{"compound": "amorphous oxide with a metal composition of In:Ga:Zn = 3:1:1", "system": "O atom (bonded to 1 In and 3 Zn at 1.92 to 2.15 Å), defect-free quenched configuration #1", "method": "r²SCAN with semicore states", "remark": "such values missed their lab check; a learned potential made the glass", "¹⁷O C_Q [MHz]": -3.44}
{"compound": "4H-silicon carbide", "space_group": "P63mc", "system": "(O_C–H_i) defect complex, most favourable atomic arrangement for each defect charge", "method": "HSE", "remark": "the pair may not be bound; not checked against measurements", "lowest principal value of the force dipole tensor at defect charge q = +3, Fermi level at the top of the valence band (positive when it dilates the crystal) [eV]": -6.5, "median eigenvalue of Pij for q = +3 and EF = Ev (positive = lattice expansion) [eV]": 3.7, "maximum eigenvalue of the elastic dipole tensor Pij for q = +3 and EF = E_VBM (positive = expansive) [eV]": 8.0}
{"compound": "amorphous Ga-Zn oxide (Ga:Zn = 1:1)", "system": "O atom (bonded to 2 Ga and 1 Zn; 3.44 Å from the defect) at interstitial H (charge -1; as H on metal; nearest metals Zn at 1.6 Å, Ga at 2.2 Å, Ga at 2.4 Å, Ga at 2.9 Å and Ga at 3.0 Å)", "method": "HSE06 on r²SCAN geometries", "remark": "such values missed their lab check; a learned potential made the glass; usually not the lowest form at this charge", "¹⁷O C_Q [MHz]": 4.91}
{"compound": "fluorinated wurtzite ZnO(10-10), with 11.9 F per nm²", "system": "reaction Zn(PMe3)* + 2 F* → Zn vacancy + ZnF2(PMe3)(g) at a top Zn atom (originally bonded to 4 F and 1 O), 1.34 nm² cell", "method": "ωB97M-V//r²SCAN+rVV10", "remark": "not checked against measurements; a state may be metastable; the surface is metastable, as it has a lower form", "etch product desorption energy [eV]": 2.98}
{"compound": "nickel monoaluminide", "space_group": "Pm-3m", "system": "free-standing 0.74 nm thick (111) film, thickness 9 atomic layers, two Al-terminated surfaces, plus an ordered top-side O adlayer, areal density 7.1 at./nm²", "method": "PBEsol on rescaled r²SCAN geometries", "remark": "not checked against measurements", "[E(slab + n O) − E(slab) − (n/2) E(O2)]/n without ZPE [eV]": -3.01}
{"compound": "amorphous In-Ga-Zn oxide (In:Ga:Zn = 1:2:1)", "system": "Ga atom (neighbours O at 1.94, 1.96, 2.00, 2.03, 2.07 and 2.12 Å; nearest metal Zn at 2.99 Å; 3.47 Å from the defect) at interstitial H (charge 0; as H on metal; nearest metals Zn at 1.7 Å, Zn at 2.6 Å, Ga at 2.9 Å, Ga at 3.2 Å and Zn at 3.3 Å)", "method": "r²SCAN", "remark": "a learned potential made the glass; the structure isn't a minimum in HSE06; this method's Ga and In couplings were 30 to 70% too small in two measured radicals; the isotropic part lacks core polarization; this form is never the stable one in HSE06", "⁶⁹Ga Fermi-contact hyperfine constant [MHz]": -27.0, "gallium-69 principal hyperfine value of least magnitude [MHz]": -25.1, "⁶⁹Ga hyperfine coupling Ayy (intermediate-magnitude principal value) [MHz]": -27.8, "⁶⁹Ga HFC tensor principal value of greatest magnitude [MHz]": -28.2}
{"compound": "low-density a-InGaZnO4 model with ρ = 5.53 g·cm⁻³", "system": "In atom (bonded to 5 O; 2.80 Å from the defect) at interstitial H (charge -1; as a hydroxyl; nearest metals Zn at 2.6 Å, In at 2.8 Å, Ga at 2.9 Å, Ga at 2.9 Å and In at 3.1 Å)", "method": "HSE06 on r²SCAN geometries", "remark": "such values missed their lab check, which had only other elements; a learned potential made the glass; it may ionize in a larger cell; metals trap two of the electrons, and in HSE06 such forms are almost never as stable as charge +1", "QCC C_Q for In-115 [MHz]": 229}
{"compound": "gas-phase dissociative electron attachment e⁻ + Te(OH)(OMe) → Te(OH)⁻ + OCH3", "method": "CCSD(T)//ωB97X-D3(BJ)", "remark": "not checked against measurements", "thermochemical threshold Eth(0 K) [eV]": 0.63}
{"compound": "gaseous SiH2(NH2)2", "system": "name: diaminosilane", "method": "ωB97M-V//ωB97X-D3(BJ)", "N 2p character of the orbital vacated on vertical ionization [%]": 73, "H 1s character of the orbital vacated on vertical ionization [%]": 21, "RMS radius of the orbital vacated by vertical ionization [Å]": 1.8}
{"compound": "(2×1)-reconstructed Si(100) surface with each dimer atom capped by a single H", "system": "band of the C-C stretch of CH bonded to two C and Ru (the higher in wavenumber of 2 such; 2 modes per cell) at the reacting site after the step Si-H* + RuCp2 → Si-Ru(C5H5)* + CpH, supercell cross-section 1.2 nm²", "method": "r²SCAN+rVV10", "remark": "not checked against measurements; this method's intensities are noisy on Si and Ge, and weak ones by twofold or more; the product may have lower forms", "infrared intensity I⊥ (per cell, field perpendicular to the surface plane) [km/mol]": 1.5}
{"compound": "wurtzite Al0.75Sc0.25N with Ga on 8.33% of the cation sites", "system": "stress-free, one quasi-random Al32Sc12Ga4N48 cell, single domain", "method": "LDA", "remark": "not checked against measurements", "piezoelectric stress coefficient e33 [C m⁻²]": 2.33, "piezoelectric stress coefficient e31 [C m⁻²]": -0.75, "piezoelectric stress coefficient e15 [C m⁻²]": -0.30, "thin-film piezoelectric stress constant e31,f (clamped) [C m⁻²]": -2.06}
{"compound": "platinum dialuminide", "space_group": "Fm-3m", "system": "(311) slab, outer planes as cut: Al/Pt/Al/Al at depths of 0.0/0.4/0.9/1.8 Å", "method": "r²SCAN+rVV10//rev-vdW-DF2", "remark": "not checked against measurements; the surface reconstructs far from this termination", "surface formation energy [J/m2]": 1.71}